Computed values

TiRuRhTl in #216; LDA; min. optical phonon freq. at Γ (imag. as negative): 182.7 1/cm
Mo4Al3 in Fmmm; PBEsol; min. optical phonon freq. at Γ (imag. as negative): 36.90 1/cm
Cd4ZnO5 in #79; MACE-MPA-0 (machine-learned potential); min. optical phonon freq. at Γ (imag. as negative): 102.8 1/cm
Mg2NiGaO6 in R3; SevenNet-l3i5 (machine-learned potential); min. optical phonon freq. at Γ (imag. as negative): 171.8 1/cm
AgYS2 in #38; PET-OMat-S (machine-learned potential); min. optical phonon freq. at Γ (imag. as negative): -32.48 1/cm
MgCu2SnTe4 in #121; WC; min. optical phonon freq. at Γ (imag. as negative): 45.82 1/cm
Cs2LiCoI6 in #164; PET-OMat-S (machine-learned potential); min. optical phonon freq. at Γ (imag. as negative): 25.16 1/cm
NiPdSi2O8 in #44; PET-MAD-S 1.6 (machine-learned potential); min. optical phonon freq. at Γ (imag. as negative): 125.0 1/cm
FeCoAl2 in #123; PBEsol; min. optical phonon freq. at Γ (imag. as negative): 221.2 1/cm
C3H9In in #86, 3 GPa; PET-OMat-S+D3(BJ) (machine-learned potential); min. optical phonon freq. at Γ (imag. as negative): -126.1 1/cm
BaMgLa2O5 in #71; MACE-MPA-0 (machine-learned potential); min. optical phonon freq. at Γ (imag. as negative): -36.42 1/cm
BaZrSnO5 in #15; MACE-MPA-0 (machine-learned potential); min. optical phonon freq. at Γ (imag. as negative): 53.75 1/cm
LuTaSe4 in #13; MACE-MPA-0 (machine-learned potential); min. optical phonon freq. at Γ (imag. as negative): 21.98 1/cm
Sc4Co3 in R-3m; PBEsol; min. optical phonon freq. at Γ (imag. as negative): 124.4 1/cm
MgHg5Se6 in #155; MACE-MPA-0 (machine-learned potential); min. optical phonon freq. at Γ (imag. as negative): -67.58 1/cm
CuAlSeTe in R3m; PET-OMat-S (machine-learned potential); min. optical phonon freq. at Γ (imag. as negative): 37.37 1/cm